Simulation summary

According to LAK on r2SCAN geometries, an O atom (bonded to 1 In and 2 Ga at 1.87 to 2.07 Å) in low-density amorphous InGaZnO₄ (5.24 g/cm³) (pristine structure from quench run 6) (remark: such values missed their lab check; a learned potential made the glass) has a ¹⁷O quadrupole coupling C_Q (eQV_zz/h) of 4.45 MHz.